{"formula": "orthorhombic indium copper oxide (InCuO)", "sg": "No. 39", "case": "-1% uniaxial strain parallel to [100]", "xc": "r²SCAN", "mean density of states in a window of roughly ±0.4 eV centred on E_F [states/eV per atom]": 0.161}
{"formula": "Nb2W2Se7Te", "sg": "Cm", "case": "+3% biaxial strain in the (100) plane, other dimensions held", "xc": "GFN1-xTB (tight binding)", "mean density of states in a window of roughly ±0.4 eV centred on E_F [states/eV per atom]": 0.561, "energy relative to the unstrained structure [meV/atom]": 13.24, "average in-plane stress (tensile positive) [GPa]": 3.465}
{"formula": "trigonal hafnium titanium aluminum nitride (Hf2Ti2AlN3)", "sg": "No. 164", "case": "under an applied pressure of 16 GPa", "xc": "SCAN", "mean density of states in a window of roughly ±0.4 eV centred on E_F [states/eV per atom]": 0.247}
{"formula": "PtFeNi2", "sg": "Pmmm", "xc": "revPBE", "remark": "not the ground state", "mean density of states in a window of roughly ±0.4 eV centred on E_F [states/eV per atom]": 1.346, "maximum atom-resolved spin moment [Bohr magnetons]": 2.786}